Calculated properties

amorphous InGaO_x (In/Ga = 1/1), O atom (bonded to 3 In at 2.07 to 2.29 Å), pristine, quenched model 5 / LAK on r²SCAN geometries (remark: such values missed their lab check; a learned potential made the glass) / ¹⁷O quadrupolar coupling constant C_Q: 3.52 MHz
(110) face of silicon with every top atom singly terminated by hydrogen and a subsequent HF loading of 0.8 nm⁻², recoil ejection of SiHF from the surface, recoil group: whole SiHF, direction: outward normal, Si-Si bonds to surface: 2, depth of group's Si below highest atom: 1.45 Å, cell: 1.25 nm², temperature: 0 K / r²SCAN molecular dynamics (remark: this method missed its lab check on differences between elements' cohesive energies; the threshold for a recoil of one of its atoms alone could be quite different) / critical recoil energy: 6.39 eV / threshold recoil energy normalized to the frozen-atom removal energy: 1.35
β-Si3N4(0001) with 6.0 F and 6.0 NH per nm², one impact of a neutral 50 eV Ar atom, incident along the normal, on a line that passes 0.15 Å from H 0.7 Å above the top and 0.52 Å from N 0.2 Å below the top, slab at 0 K / r²SCAN+rVV10 on r²SCAN geometries (remark: not checked against measurements; one trajectory, not a mean) / reaction energy for initial slab + free projectile → relaxed slab + outgoing species at rest: 4.98 eV
single germanium vacancy near the boundary between SiO2 and (110) Si0.75Ge0.25 pseudomorphically strained to silicon, 6.8 Å from interface 1 on the Si0.75Ge0.25 side, at a site with 1 Ge and 3 Si nearest neighbours / HSE06 (remark: one site in one model; one charge is only metastable; the defect moves or rebonds away from this site; this method missed its lab check) / E(-2/-3) − E_V, with E_V of Si0.75Ge0.25: 1.29 eV / E_CBM(Si0.75Ge0.25) − ε(-2/-3): -0.39 eV / thermodynamic transition level ε(-2/-3) relative to the valence band maximum of amorphous SiO2: 5.11 eV / E_c − E(-2/-3), amorphous SiO2: 2.36 eV
zinc-blende Si0.5Ge0.5 (F-43m), Ag_Si center, ordered-alloy cell, N↑ − N↓ equivalent to 2 μB with defect charge +1 and 1 μB with defect charge 0 / r²SCAN (remark: the spin is unsure; such values missed their lab check) / reorganization energy in charge state +1, from the optimized geometry of charge state 0: 0.06 eV / Huang-Rhys parameter for charge state +1, from the relaxed geometry of charge state 0: 4.9 / effective mode energy in charge state +1, one-dimensional +1/0 configuration coordinate: 11 meV / reorganization energy in charge state 0, from the optimized geometry of charge state +1: 0.05 eV / Huang-Rhys parameter for charge state 0, from the relaxed geometry of charge state +1: 3.9 / effective mode energy in charge state 0, one-dimensional +1/0 configuration coordinate: 12 meV
monoclinic HfO2 (P2_1/c), nearest-neighbor W_Hf–La_Hf pair, charge 0, spin 1/2, about C1 symmetry, nucleus: O with 1 W at 1.94 Å and 2 Hf at 2.16 to 2.17 Å, 1.94 Å from the atom with the most spin / HSE06 / isotropic ¹⁷O HFCC: 2.93 MHz / uniaxial hyperfine constant b of the oxygen-17 nucleus (A∥ = a + 2b): -5.69 MHz / C_Q(¹⁷O): -2.87 MHz / EFG asymmetry parameter η: 0.86 / atomic spin population (Voronoi partitioning): 0.033 electrons / p contribution to the site's PAW-sphere spin magnetisation: 0.006 electrons
amorphous In-Ga oxide (In:Ga = 1:2), Ga atom (bonded to 5 O; 3.64 Å from the defect) at interstitial H (charge -1; as H on metal; nearest metals Ga at 1.6 Å, In at 2.5 Å, Ga at 2.7 Å, Ga at 2.8 Å and In at 3.5 Å) / HSE06 on r²SCAN geometries (remark: such values missed their lab check; a learned potential made the glass; usually not the lowest form at this charge; includes a lasting rearrangement of the glass) / ⁷¹Ga NMR quadrupolar coupling parameter C_Q: -25.6 MHz
a-In2O3, In atom (bonded to 6 O; 3.94 Å from the defect) at an O vacancy (charge +2; the missing O was bonded to 3 In; nearest metals In at 2.2 Å, In at 2.4 Å, In at 2.6 Å, In at 3.0 Å and In at 3.4 Å) / r²SCAN (remark: such values missed their lab check, which had only other elements; a learned potential made the glass) / quadrupole coupling constant C_Q of ¹¹⁵In: -191 MHz / EFG asymmetry parameter η: 0.49
As at the Ga site near the In0.5Ga0.5As(110) interface with Al2O3 on top, 5.0 Å from interface 2 on the In0.5Ga0.5As side, lower In0.5Ga0.5As (110) abutting Al2O3, 4×As coordination / r²SCAN (remark: one site in one model; the same calculation in HSE06 missed its lab check) / Hubbard U of the defect level, U_eff, with q = +1 as the middle charge state: 0.32 eV / Hubbard U of the defect level, U_eff, with q = 0 as the middle charge state: 1.01 eV
zinc-blende GaP (F-43m), Au on Ga's site, charge +1, spin 3/2, about Td symmetry, nucleus: Au with 4 P at 2.42 Å, part of the defect and with the most spin / HSE06 (remark: transition-metal guests' couplings missed their lab check; the ground state is unsure; the orbital term is left out, and may be large) / ¹⁹⁷Au isotropic hyperfine coupling constant: -59.7 MHz / ¹⁹⁷Au hyperfine anisotropy parameter (A_∥ − a_iso)/2: 0.00 MHz
amorphous GaZnO_x (Ga/Zn = 1/1), O atom (bonded to 2 Ga and 1 Zn at 1.81 to 1.93 Å), pristine, quenched model 3 / LAK on r²SCAN geometries (remark: such values missed their lab check; a learned potential made the glass) / ¹⁷O quadrupolar coupling constant C_Q: 4.89 MHz
bare C54-TiSi2(001), surface Ti atom (bonded to 8 Si, and to N of the adsorbate; 0.1 Å above the adsorbate-free surface's top heavy atom; one of 2 alike) beside intact adsorbed HfCp(NMe2)3, coverage 0.64 per nm² / r²SCAN on r²SCAN+rVV10 geometries (remark: the thin slab distorts; the surface is metastable, as it has a lower form; partly dissociated, with a bond stretched by over 18%; at best metastable, as a reacted form is lower) / Bader charge on Ti in the ground state: 1.39 e / Bader charge of Ti with the core hole (hole charge included): 0.98 e
(101) face of α-cristobalite (SiO2) bearing 4.9 single silanols (≡Si–OH) per square nanometre, reaction O-H* + Si3H8 → O-SiH2(SiH3)* + SiH4 (first ligand exchange), simulation box cross-sectional area: 1.63 nm2 / r²SCAN+rVV10 / saddle-point distance R(H···Si) of the bond formed in the reaction: 2.29 Å / saddle-point distance R(Si···O) of the bond formed in the reaction: 1.85 Å / TS bond length of the scissile O-H bond: 1.01 Å / Si-Si distance at the transition state (a bond that the reaction breaks): 2.76 Å / lower bound on the imaginary frequency of the transition state: 202 cm^-1
monoclinic ZrO2 (P2_1/c), Nb_Zr center, total magnetic moment 0 μB for q = +1 and 1 μB for q = 0 / HISS / mass-weighted displacement ΔQ between charge states +1 and 0: 1.25 amu^½ Å / largest atom displacement on changing charge state, +1/0: 0.12 Å
ordered Hf0.5Zr0.5O2 (Pc), Ag_Hf center, polar orthorhombic phase, Hf and Zr in alternate (001) planes, charge -1, atom: Ag with 6 O at 2.02 to 2.58 Å, part of the defect / r²SCAN ΔSCF (remark: such values missed their lab check, which had only other elements; less sure, as charge may have moved towards the hole) / Ag 3d binding energy minus that of silver substituting for hafnium in charge state -3: 3.23 eV / final-state relaxation contribution to the Ag 3d BE shift (reference: Ag on the Hf sublattice at charge -3): -2.08 eV
(CH3)3CNH2* → CH3C(CH2)(CH3)NH2* + H* on Ir(111) at an hfac precoverage of 1.9 nm⁻², 1.61 nm² cell, hfac: hexafluoroacetylacetonate / RPBE//rev-vdW-DF2 (remark: the reactant is unbound in this method, so this means little) / activation energy from the adsorbed reactant: 0.84 eV
diamond (C), Ir_C center, charge 0, spin 1/2, about C3v symmetry, nucleus: C with 4 C at 1.54 to 1.56 Å, 3.08 Å from the atom with the most spin, mean of 3 alike / r²SCAN on HSE06 geometries (remark: in a test radical the isotropic part was over 25% off the all-electron value) / A_iso(¹³C): 8.96 MHz / ¹³C anisotropic hyperfine parameter b (A∥ = a + 2b): 0.61 MHz
wurtzite GaN (P63mc), As on N's site next to Mn on Ga's site, charge -1, spin 5/2, about C3v symmetry, nucleus: Ga with 4 N at 1.90 to 1.99 Å, 2.84 Å from the atom with the most spin, mean of 3 alike / PBEsol on HSE06 geometries / nuclear quadrupole coupling constant (NQCC) of gallium-69: 8.58 MHz / atomic spin population (Voronoi partitioning): 0.013 electrons
reaction Ni(Me-amd)2* + H* → Ni(Me-amd)* + HMe-amd* on Al-terminated NiAl(100), HMe-amd: N,N'-dimethylacetamidine, Me-amd: N,N'-dimethylacetamidinate / RPBE//rev-vdW-DF2 (remark: a lower path, on which other bonds change too, may exist; the barrier may be far too high, as the path may not begin at the reactant's lowest pose) / E_act vs. separately adsorbed reactants: 1.58 eV
wurtzite AlN (P63mc), Ca on Al's site next to Ge on Al's site, charge +1, spin 1/2, about C1 symmetry, nucleus: Al with 4 N at 1.86 to 1.94 Å, 1.94 Å from the atom with the most spin / DD-PBE0 on HSE06 geometries (remark: the isotropic part lacks core polarization) / isotropic ²⁷Al HFCC: -21.5 MHz / ²⁷Al dipolar hyperfine coupling b (A_∥ = a_iso + 2b): 0.96 MHz
the gas-phase protolysis Si(CH3)3(N(CH3)2) + CH3C(O)OH → Si(CH3)3(OC(CH3)(O)) + HN(CH3)2 / ωB97M-V//ωB97X-D3(BJ) / ΔH_rxn at 298 K: -49.9 kJ mol⁻¹ / reaction Gibbs energy Δ_rG at 100 °C and 1 bar: -48.3 kJ mol⁻¹ / reaction Gibbs energy Δ_rG at 200 °C and 1 bar: -47.8 kJ mol⁻¹ / reaction Gibbs energy Δ_rG at 300 °C and 1 bar: -47.3 kJ mol⁻¹ / reaction Gibbs energy Δ_rG at 400 °C and 1 bar: -46.7 kJ mol⁻¹
amorphous SiOₓ with x = 1.75 (modelled as Si40O70), reaction Si-Si + NH3 → Si-NH2 + H-Si of one molecule with one Si-Si bond, at one 2.31 Å bond picked as typical, with the attacked Si bonded to 3 O and 1 Si, and the leaving Si to 3 O and 1 Si at angles of 104°, 112° and 113° to the bond, in the product / r²SCAN+rVV10 (remark: the glass is a bond-switching model) / r(Si_attacked···Si_leaving): 3.93 Å / Si(attacked)–N(molecule) distance: 1.69 Å / N(molecule)–H(transferred) distance: 6.78 Å / leaving Si–transferred H separation: 1.45 Å
Cl diffusion along the coincidence interface of W(001) with TiN(001), 8:9 coincidence cell, rotation angle 45°, TiN strained by -0.2% and -0.2% / r²SCAN (remark: this method missed its lab check; an idealized interface; may depend on the cell's width) / barrier to chlorine migration by an interstitial or interstitialcy mechanism along [-100]: 2.80 eV
bare NiSi(010), in the setting Pnma, whose b is the shortest axis, surface Si atom (bonded to 4 Ni and Si, and to Si of the adsorbate; 0.2 Å above the adsorbate-free surface's top heavy atom; one of 2 alike) beside intact adsorbed SiF2, coverage 0.89 per nm² / RPBE ΔSCF on r²SCAN+rVV10 geometries (remark: its lab check passed, but had no case like this; the thin slab distorts; the surface is metastable, as it has a lower form; at best metastable, as a reacted form is lower) / Si 2p3/2 binding energy (referenced to the Fermi level, calibrated to one measured line): 99.13 eV / E_B(Si 2p3/2) − E_B(substrate Si 2p3/2): -0.55 eV